compound; space group; theory; remark; net magnetic moment [μB/atom]
ScAgC6Te2; P21/m; r2SCAN+rVV10; -; 0.0
Zr8N9; P-3m1, #164; DFT (r2SCAN); -; 0.0
Be2SiS4; I-4, #82; r2SCAN+rVV10; -; 0.0
ScHf3TiMoN6; C2, #5; DFT (r2SCAN); -; 0.0
FeCo5Al4; P4/mmm; DFT (r2SCAN); -; 0.6
KU2S2F4; I4/mmm, #139; DFT (r2SCAN); the magnetic order is undecided; 0.6
CrTe16S7O56; Pm; r2SCAN+rVV10; -; 0.0
Zr3Os2Cd2; I4/mmm, #139; DFT (PBEsol); -; 0.0
VIr2N; R3m, #160; DFT (r2SCAN); the magnetic order is undecided; 0.0
Ca4Ta2O9; P-3c1, #165; DFT (r2SCAN); -; 0.0
RbGa6Ge; P-3m1, #164; r2SCAN+rVV10; -; 0.0
Cs2ZrSnTe4; P2/c, #13; r2SCAN+rVV10; -; 0.0